Computed values

LuHS [P6<sub>3</sub>/mmc] by r2SCAN+D4 -> m<sub>e</sub>* 0.46 m_0
Mo2ReTc [P42/mmc] by isotropic Eliashberg theory in PBEsol -> isotropic Eliashberg T<sub>c</sub> 17.0 K
KCsO [P4/nmm] by HSE06 -> calculated band-gap energy 2.9 eV
SnBrF<sub>3</sub> [I4mm] by the Bethe-Salpeter equation (on r2SCAN's bands) -> Bethe-Salpeter binding energy E<sub>b</sub> of the first singlet exciton 1.581 eV, energy offset ΔE of the lowest optically bright exciton from the lowest singlet state 0.000 meV, total oscillator strength f<sub>tot</sub> of the first bright exciton 0.17 per nm³, oscillator strength f of the lowest-energy bright exciton, maximized over light polarization 0.3 per nm³, exciton singlet–triplet splitting 400.2 meV